RuCl₂* dissociation to RuCl* + Cl* at the (0001) surface of ruthenium was studied in harmonic transition-state theory on r²SCAN+rVV10//rev-vdW-DF2 (remark: the same calculation in rev-vdW-DF2 missed its lab check on barriers), where its log10 k_fwd (s⁻¹) at 200 °C equals 9.3, its log10 k_fwd (s⁻¹) at 300 °C equals 9.9, its log10 k_fwd (s⁻¹) at 400 °C equals 10.3 and its log10 of the reverse rate constant in s⁻¹ at 300 °C, per site at unit coverages equals 7.0. Within harmonic transition-state theory on r²SCAN+rVV10//rev-vdW-DF2, the SiH₂Br₂(a) → SiHBr₂(a) + H(a) step on the C49-TiSi₂(021) slab terminated by Si (bulk cell with a < c < b) (remark: the same calculation in rev-vdW-DF2 missed its lab check on barriers; DFT didn't follow the whole path) is found to have a log10 k_fwd (s⁻¹) at 200 °C of 10.4, a log10 k_fwd (s⁻¹) at 300 °C of 10.6, a log10 k_fwd (s⁻¹) at 400 °C of 10.8, a log10 of the reverse rate constant in s⁻¹ at 300 °C, per site at unit coverages of 0.6 and a log10 of the probability of reaction per surface impingement from the gas at 300 °C of -2.7. Within harmonic transition-state theory on RPBE//rev-vdW-DF2, RhO(CH₂CHCHCH₂)* → RhO* + CH₂CHCHCH₂* on Rh(111) (remark: close to its periodic image, so may depend on the cell's size) is found to have a log10 k_fwd (s⁻¹) at 200 °C of 4.8, a log10 k_fwd (s⁻¹) at 300 °C of 6.1, a log10 k_fwd (s⁻¹) at 400 °C of 7.0 and a log10 of the reverse rate constant in s⁻¹ at 300 °C, per site at unit coverages of 9.1. the surface step NH₃* + F* → NH₂* + HF* on the Al/Rh-terminated (110) face of RhAl was studied in harmonic transition-state theory on r²SCAN+rVV10//rev-vdW-DF2 (remark: the same calculation in rev-vdW-DF2 missed its lab check on barriers; a lower minimum lies just before the saddle), where its log10 of the forward rate constant in site⁻¹ s⁻¹ at 200 °C and unit coverages equals 0.4, its log10 of the forward rate constant in site⁻¹ s⁻¹ at 300 °C and unit coverages equals 2.3 and its log10 of the forward rate constant in site⁻¹ s⁻¹ at 400 °C and unit coverages equals 3.6. Within harmonic transition-state theory on rev-vdW-DF2, the elementary step Mo(NH₂)(CO)* → Mo(NH)(CO)* + H* on β-Mo₂N(001) (Mo/N termination) (remark: this method missed its lab check on barriers) is found to have a log10 k_fwd (s⁻¹) at 200 °C of 1.4, a log10 k_fwd (s⁻¹) at 300 °C of 3.4, a log10 k_fwd (s⁻¹) at 400 °C of 4.9 and a log10 of the reverse rate constant in s⁻¹ at 300 °C, per site at unit coverages of 2.0. the Al(CH₃)₂Cl* + ScI₃* → Al(CH₃)₂ClI* + ScI₂* step on the (111) surface of Al₃Sc with mixed Al/Sc termination was studied in harmonic transition-state theory on r²SCAN+rVV10//rev-vdW-DF2 (remark: the same calculation in rev-vdW-DF2 missed its lab check on barriers; only an estimate, as no saddle converged), where its log10 of the forward rate constant in site⁻¹ s⁻¹ at 200 °C and unit coverages equals -2.5, its log10 of the forward rate constant in site⁻¹ s⁻¹ at 300 °C and unit coverages equals 0.1, its log10 of the forward rate constant in site⁻¹ s⁻¹ at 400 °C and unit coverages equals 1.8 and its log10 of the reverse rate constant in s⁻¹ at 300 °C, per site at unit coverages equals 9.1. Within harmonic transition-state theory on RPBE//rev-vdW-DF2, the reaction cyclo[C(CH3)N(CH3)SiHN(CH3)]* → cyclo[C(CH3)N(CH3)SiN(CH3)]* + H* on Ir(111) is found to have a log10 k_fwd (s⁻¹) at 200 °C of 1.5, a log10 k_fwd (s⁻¹) at 300 °C of 3.6, a log10 k_fwd (s⁻¹) at 400 °C of 5.1 and a log10 of the reverse rate constant in s⁻¹ at 300 °C, per site at unit coverages of 5.5. Within harmonic transition-state theory on rev-vdW-DF2, the reaction Mo((CH3)3CN)* → Mo* + (CH3)3CN* on Mo/Si-terminated tetragonal MoSi2(110) (remark: this method missed its lab check on barriers; the saddle is mainly another motion than the bond's breaking) is found to have a log10 k_fwd (s⁻¹) at 200 °C of 8.3, a log10 k_fwd (s⁻¹) at 300 °C of 8.9, a log10 k_fwd (s⁻¹) at 400 °C of 9.3 and a log10 of the reverse rate constant in s⁻¹ at 300 °C, per site at unit coverages of 7.7. the surface reaction HF(ads) → F(ads) + H(ads) on Al-terminated Al₃Ti(110) was studied in harmonic transition-state theory on rev-vdW-DF2 (remark: this method missed its lab check on barriers), where its log10 k_fwd (s⁻¹) at 200 °C equals 10.7, its log10 k_fwd (s⁻¹) at 300 °C equals 10.7, its log10 k_fwd (s⁻¹) at 400 °C equals 10.8, its log10 of the reverse rate constant in s⁻¹ at 300 °C, per site at unit coverages equals 0.2 and its log10 of the probability of reaction per surface impingement from the gas at 300 °C equals -0.6. Within harmonic transition-state theory on rev-vdW-DF2, the reaction Ru(Me-amd)* → Ru* + Me-amd* on Ru/Si-terminated CsCl-type RuSi(110) (Me-amd: N,N'-dimethylacetamidinate) (remark: this method missed its lab check on barriers) is found to have a log10 k_fwd (s⁻¹) at 200 °C of 3.7, a log10 k_fwd (s⁻¹) at 300 °C of 5.0, a log10 k_fwd (s⁻¹) at 400 °C of 5.9 and a log10 of the reverse rate constant in s⁻¹ at 300 °C, per site at unit coverages of 8.6. the reaction cyclo[CH(SiCl3)CHCHCHCH]* → (Cp)* + SiCl3* on Si-terminated NiSi2(111) was studied in harmonic transition-state theory on rev-vdW-DF2 (remark: this method missed its lab check on barriers), where its log10 k_fwd (s⁻¹) at 200 °C equals -1.5, its log10 k_fwd (s⁻¹) at 300 °C equals 1.2, its log10 k_fwd (s⁻¹) at 400 °C equals 3.0, its log10 of the reverse rate constant in s⁻¹ at 300 °C, per site at unit coverages equals -1.5 and its log10 of the probability of reaction per surface impingement from the gas at 300 °C equals -5.4. the elementary step Ta(NH₂)(HF)(ad) → Ta(NH₂)(ad) + HF(ad) on ε-TaN(101̄1) terminated by N atoms was studied in harmonic transition-state theory on optB88-vdW//rev-vdW-DF2 (remark: the same calculation in rev-vdW-DF2 missed its lab check on barriers; freeing the products takes more than this barrier; a reactant or product has no intact minimum), where its log10 k_fwd (s⁻¹) at 200 °C equals 10.6, its log10 k_fwd (s⁻¹) at 300 °C equals 11.0 and its log10 k_fwd (s⁻¹) at 400 °C equals 11.3. SiH(ads) → H(ads) + Si(ads) on NiSi(111) (Ni/Si termination) was studied in harmonic transition-state theory on r²SCAN+rVV10//rev-vdW-DF2 (remark: the same calculation in rev-vdW-DF2 missed its lab check on barriers), where its log10 k_fwd (s⁻¹) at 200 °C equals 7.5, its log10 k_fwd (s⁻¹) at 300 °C equals 8.5, its log10 k_fwd (s⁻¹) at 400 °C equals 9.2 and its log10 of the reverse rate constant in s⁻¹ at 300 °C, per site at unit coverages equals 5.6. the surface reaction CHC(O)O* + O* ⟶ CC(O)O* + OH* on the Mo(110) slab was studied in harmonic transition-state theory on r²SCAN+rVV10//rev-vdW-DF2 (remark: the same calculation in rev-vdW-DF2 missed its lab check on barriers), where its log10 of the forward rate constant in site⁻¹ s⁻¹ at 200 °C and unit coverages equals -1.5, its log10 of the forward rate constant in site⁻¹ s⁻¹ at 300 °C and unit coverages equals 0.9, its log10 of the forward rate constant in site⁻¹ s⁻¹ at 400 °C and unit coverages equals 2.6 and its log10 of the reverse rate constant in s⁻¹ at 300 °C, per site at unit coverages equals 8.4. Within harmonic transition-state theory on RPBE//rev-vdW-DF2, the reaction between adsorbed Ti(CH₃CH(CH₃)O)(NH₂) and adsorbed atomic hydrogen giving adsorbed Ti(NH₂) and CH₃CH(CH₃)OH on the (100) surface of TiN terminated by nitrogen and titanium is found to have a log10 of the forward rate constant in site⁻¹ s⁻¹ at 200 °C and unit coverages of -11.2, a log10 of the forward rate constant in site⁻¹ s⁻¹ at 300 °C and unit coverages of -6.9, a log10 of the forward rate constant in site⁻¹ s⁻¹ at 400 °C and unit coverages of -3.9 and a log10 of the reverse rate constant in s⁻¹ at 300 °C, per site at unit coverages of 10.2. Within harmonic transition-state theory on optB88-vdW//rev-vdW-DF2, HN(CH₃)₂* dissociation to N(CH₃)₂* + H* at the (111) surface of copper (remark: the same calculation in rev-vdW-DF2 missed its lab check on barriers) is found to have a log10 k_fwd (s⁻¹) at 200 °C of -1.4, a log10 k_fwd (s⁻¹) at 300 °C of 1.2, a log10 k_fwd (s⁻¹) at 400 °C of 3.1, a log10 of the reverse rate constant in s⁻¹ at 300 °C, per site at unit coverages of 6.9 and a log10 of the probability of reaction per surface impingement from the gas at 300 °C of -8.0.